Crystal; Symmetry; System; Method; Remark; Total magnetic moment per atom [μB/atom]; lab value
CdI2-type I2Mn; -; pressurized to 4 GPa; LDA; not the ground state; 1.67; -
CrVAs2Cl2; P-6m2; -; rev-vdW-DF2; doubtful; 0.00; -
ReS2Se2W; P-6m2, #187; -; PBE+D3(BJ); -; 0.06; -
Mn3NSn; R-3m, #166; +2.4% isotropic strain within the (0001) plane; PBE; -; 0.00; unstrained Mn3NSn (perovskite, Pm-3m): saturation moment per atom 0.396 μB (ferromagnetic, per Mn atom)